| Formula | Space group | Method | Mean intralayer effective mass of holes with the r²SCAN functional [m₀] |
|---|---|---|---|
| AsHSi | Pnma | derived from a calculation of effective masses (r2SCAN on HSE06+D3's structure, without spin-orbit coupling) | 1.38 |
| ISSc | Pmmn | DFT-r2SCAN | 0.37 |
| GaSeSi | R-3m | derived from a calculation of effective masses (r2SCAN on HSE06+D3's structure, without spin-orbit coupling) | 1.04 |
| HfNI | R-3m | derived from a calculation of effective masses (r2SCAN on HSE06+D3's structure, without spin-orbit coupling) | 0.46 |